{"compound": "ordered Mo3Ga0.5Al0.5", "space_group": "#200", "system": "neutral Al monovacancy (V_Al), 32-atom cell", "method": "DFT-PBEsol", "remark": "doubtful: the average over energy may be far from the value at the Fermi level itself, and can even change the other way", "electronic density of states near the Fermi level (within about 0.4 eV) [states/eV per atom]": 0.457}
{"compound": "SrRuO3", "space_group": "I4/mcm", "method": "DFT-PBE", "lattice parameter along the a axis [Å]": 5.560, "unit-cell edge length c [Å]": 8.045, "calculated density [g cm⁻³]": 6.322, "average nearest-neighbor distance [Å]": 2.116, "avg. distance from Ru to its 6 NNs [Å]": 2.004, "experiment": "SrRuO3 (orthorhombic, Pnma): density = 6.484 g/cm³"}
{"compound": "Ge4Si3C", "space_group": "P3m1", "system": "Ga substituting for Ge (site 3 of 4), 1 in 16", "method": "GFN1-xTB (tight binding)", "remark": "doubtful: the cells may differ in a second way, such as a distortion that only some of them made, so their differences needn't come from the stated change", "electronic density of states near the Fermi level (within about 0.4 eV) [states/eV per atom]": 0.208}
{"compound": "AlW2Mo3", "space_group": "#6", "method": "EAM (force field)", "cell volume per atom [Å³ per atom]": 16.2}
{"compound": "(100) PtPdSi2 surface", "space_group": "#31", "system": "3.5 Å film", "method": "PET-OMat-S (machine-learned potential)", "γ_surf [J/m2]": 1.09}
{"compound": "cubic Ti2C", "method": "DFT-PBEsol", "electronic density of states near the Fermi level (within about 0.4 eV) [states/eV per atom]": 0.521}
{"compound": "β-Ti3Au", "space_group": "#223", "system": "neutral interstitial H atom (H_i), 32-atom cell, Au-rich", "method": "DFT-PBEsol", "ΔEf [eV]": -0.74}
{"compound": "ordered Sn0.25Ge0.5Si1.25C", "space_group": "#6", "method": "DFT-r2SCAN", "calculated density [g cm⁻³]": 4.434, "average nearest-neighbor distance [Å]": 1.952, "lattice parameter along the a axis [Å]": 5.007, "unit-cell parameter b [Å]": 2.974, "unit-cell edge length c [Å]": 11.38, "β (conventional cell) [°]": 92.01}